Computed values

Within r2SCAN, ZrFe5Si3 (P63/m) (non-spin-polarized) is found to have an E_f of -0.14 eV/atom.